clean TiN(100) surface, one impact of a neutral 5 eV F atom, at normal incidence, lateral offsets 1.08 Å from N at the top and 1.12 Å from Ti 0.2 Å down from the top, surface at 0 K | r2SCAN molecular dynamics (remark: the total energy wasn't well conserved; one trajectory, not a mean) | maximum recoil energy of any Ti target atom: 2.63 eV | maximum recoil energy of any N target atom: 1.61 eV